Calculated properties

1. two-layer pseudowollastonite (CaSiO₃): HSE06 calculated bandgap 6.5 eV
2. CaCN₂ (space group R-3m, rhombohedral): HSE06 calculated bandgap 4.8 eV